DFT results

YPtAs (space group P63/mmc) by DFT (r2SCAN) -> bulk modulus 122 GPa
rhombohedral InPrTe₂ (space group #166) by r²SCAN+rVV10 -> density 5.97 g/cm³, energy above competing phases 48 meV/atom
tetragonal Mn₂Bi₂O₇ (space group #122) by DFT (r2SCAN) -> calculated least direct gap 1.11 eV
monoclinic TiK₂S₃ (space group #15) by r²SCAN+rVV10 -> density 2.37 g/cm³, cohesive energy 4.27 eV/atom
orthorhombic CuPbO₂(112) surface (space group #74) by DFT (r2SCAN) -> surface energy 0.67 J/m2
cubic OsTcNb₂ (space group #225) by DFT (r2SCAN) -> density 12.31 g/cm³, energy above competing phases 4 meV/atom, cohesive energy 7.15 eV/atom, states at Fermi level 0.71 per eV per atom
rhombohedral Ga₅Ag₁₂Ca₂(11-20) surface (space group #166) by DFT (r2SCAN) (remark: on the Ca2Ag2Ga3 side of (11−20), N next to Ca, H to Ag and Ca) -> barrier to splitting gaseous NH3 in r2SCAN 0.21 eV, barrier to splitting adsorbed NH3 in r2SCAN 1.18 eV, transition-state energy for splitting NH3 in r2SCAN 0.209 eV
β-GeS₂, iron atom occupying a germanium lattice site (FeGe) by the study of a defect in HSE06 (with r²SCAN+rVV10's lattice and size correction) -> defect's donor level by HSE06, below the conduction-band bottom 3.31 eV, defect's acceptor level by HSE06, above the valence-band top 0.99 eV, defect's deepest level by HSE06, from the nearer band edge 0.99 eV
P4S5 (space group P21/m), (021) surface by r²SCAN+rVV10 -> surface energy 0.17 J/m2
Na6PdSn2 (space group R-3m), (10-11) surface by DFT (r2SCAN) -> work function 2.58 eV
monoclinic In₂Hg₃Se₆ (space group #5), elements: metals by hybrid DFT (HSE06) -> energy of the cheapest swap of two unlike atoms 0.19 eV
HfZr3N2 (space group P-3m1), dilute Sn solute by DFT (r2SCAN) -> heat of solution of Sn 1.58 eV, heat of solution of Sn at saturation 3.01 eV, change of volume by one atom of Sn 4.6 Å³
6H-perovskite Ru₂ZnBa₃O₉ by DFT (r2SCAN) -> shear modulus 53 GPa, Young's modulus 138 GPa
cubic Al₇Sr₆O₁₆ (space group #220) by DFT (r2SCAN) -> calculated band gap 0.00 eV
tetragonal Pd₉Ta₂Mg (space group #139) by DFT (r2SCAN) -> formation energy -0.48 eV/atom
tetragonal Al₂Nd₂SrO₇ (space group #139) by hybrid DFT (HSE06) -> density 6.45 g/cm³, energy above competing phases -10 meV/atom